Computed values

DFT-PBEsol predicts that InAlGa2 [Pmmm] (remark: doubtful: it includes the strain energy of another functional's geometry) has a mixing enthalpy with respect to Pmmm InAl3 and Pmmm InGa3 of -1.447 meV atom⁻¹.